Computed values

r²SCAN+SOC run on HfZrTaCu [I4/mmm] (remark: doubtful: the cell and its end members may not have kept one structure) finished: excess enthalpy over a mechanical mixture of P4/mmm HfZr2Cu and P4/mmm HfTa2Cu = 36.30 meV atom⁻¹